{"formula": "single In atom on freestanding 1H-WSe2 monolayer with two adjacent Se vacancies in the top Se layer", "case": "adsorbed from above", "xc": "r²SCAN+rVV10", "nearest-neighbor In–Se distance [Å]": 3.22}